With AMSET in r2SCAN with spin-orbit coupling, we obtain for NaAsTe₂ in R-3m (temperature: 600, carriers: holes, doping: 19) a p-type Seebeck coefficient S (10¹⁹ cm⁻³, 600 K, AMSET) of 542 μV K⁻¹.
Calculations on wolframite-type ScTaO₄ with r2SCAN with independent particles and HSE06's gap yield an Abbe no. of 36.5.